H20Si17O7F14 (P1); the Bethe-Salpeter equation (on r2SCAN's bands); total oscillator strength of the first bright exciton 4.43 per nm³; height of the lowest singlet exciton above the lowest triplet 462.7 meV; best-polarised oscillator strength of the first bright exciton 13.3 per nm³; binding energy of the lowest singlet exciton by the Bethe-Salpeter equation 1.406 eV; height of the first bright exciton above the lowest singlet 0.000 meV; separation of the lowest singlet from the first that isn't dark 0.000 meV
Cs2LiScI6 (P-3m1); the Bethe-Salpeter equation (on r2SCAN's bands); total oscillator strength of the first bright exciton 0.23 per nm³; height of the lowest singlet exciton above the lowest triplet 34.1 meV; best-polarised oscillator strength of the first bright exciton 0.3 per nm³; binding energy of the lowest singlet exciton by the Bethe-Salpeter equation 0.862 eV; height of the first bright exciton above the lowest singlet 171 meV
Al(NH3)2Br3 (C2/m); the Bethe-Salpeter equation (on r2SCAN's bands); total oscillator strength of the first bright exciton 0.85 per nm³; height of the lowest singlet exciton above the lowest triplet 363.1 meV; best-polarised oscillator strength of the first bright exciton 2.5 per nm³; binding energy of the lowest singlet exciton by the Bethe-Salpeter equation 1.198 eV; height of the first bright exciton above the lowest singlet 0.000 meV
KZn(BH4)3 (R3); the Bethe-Salpeter equation (on r2SCAN's bands); total oscillator strength of the first bright exciton 0.26 per nm³; height of the lowest singlet exciton above the lowest triplet 363.7 meV; best-polarised oscillator strength of the first bright exciton 0.4 per nm³; binding energy of the lowest singlet exciton by the Bethe-Salpeter equation 1.912 eV; height of the first bright exciton above the lowest singlet 0.000 meV
SbOF3 (P42/mnm); the Bethe-Salpeter equation (on r2SCAN's bands); total oscillator strength of the first bright exciton 0.21 per nm³; height of the lowest singlet exciton above the lowest triplet 339.3 meV; best-polarised oscillator strength of the first bright exciton 0.3 per nm³; binding energy of the lowest singlet exciton by the Bethe-Salpeter equation 1.476 eV; height of the first bright exciton above the lowest singlet 0.000 meV
KBH4 (P42/nmc); the Bethe-Salpeter equation (on r2SCAN's bands); total oscillator strength of the first bright exciton 2.05 per nm³; height of the lowest singlet exciton above the lowest triplet 440.9 meV; best-polarised oscillator strength of the first bright exciton 3.1 per nm³; binding energy of the lowest singlet exciton by the Bethe-Salpeter equation 1.434 eV; height of the first bright exciton above the lowest singlet 114 meV
K6Ti2O7 (P21/c); the Bethe-Salpeter equation (on r2SCAN's bands); total oscillator strength of the first bright exciton 0.17 per nm³; height of the lowest singlet exciton above the lowest triplet 142.2 meV; best-polarised oscillator strength of the first bright exciton 0.5 per nm³; binding energy of the lowest singlet exciton by the Bethe-Salpeter equation 1.723 eV; height of the first bright exciton above the lowest singlet 385 meV; separation of the lowest singlet from the first that isn't dark 2 meV
KLiBr2 (Cmcm); the Bethe-Salpeter equation (on r2SCAN's bands); total oscillator strength of the first bright exciton 2.65 per nm³; height of the lowest singlet exciton above the lowest triplet 173.2 meV; best-polarised oscillator strength of the first bright exciton 8.0 per nm³; binding energy of the lowest singlet exciton by the Bethe-Salpeter equation 0.885 eV; height of the first bright exciton above the lowest singlet 0.000 meV; separation of the lowest singlet from the first that isn't dark 0.000 meV